Computed values

Compound & Case & Method & Remark & Harmonic wavenumber [cm-1] \\
\hline
hydroxylated α-cristobalite SiO2(101) (single silanols, 4.9 OH/nm²) & band of the O-H stretch of OH bonded to Si (one mode per cell) at the reacting site before the step O-SiMe3* + ZrCl4 → O-ZrCl3* + SiMe3Cl (earlier: SiMe3(NMe2) binds at O-H and loses NMe2 as HNMe2), simulation cell of 1.6 nm² & DFT-PBEsol & such values missed their lab check in r2SCAN+rVV10 & 3651 \\